crystal	functional	remark	log10(k_f/s⁻¹) at 200 °C	log10(k_f/s⁻¹) at 300 °C	log10(k_f/s⁻¹) at 400 °C	log10 of the backward rate constant in site⁻¹ s⁻¹ at 300 °C and unit coverages
the reaction CH3NH* → CH3N* + H* on Ru(10-11)	harmonic transition-state theory on rev-vdW-DF2	this method missed its lab check on barriers	7.8	8.8	9.6	0.5